First-principles data

1. Au$_3$CuSn$_4$ [Pmma], ε_[001] = +3%, uniaxial: PBEsol mean atomic volume 21.6 Å³ per atom